Calculated properties

Task: estimate the r²SCAN result for the Ce-Pd-In compound Ce₂PdIn₈ [P4/mmm] (uniaxial strain ∥ [100]: +3%, transverse dimensions constant).
Answer: magnetic moment per atom 0.2 μB per atom

Q: What does r²SCAN give for ruthenium iridium germanide (RuIr₂Ge) [Fm3̄m]?
A: The calculated band gap Eg is 0.0 eV.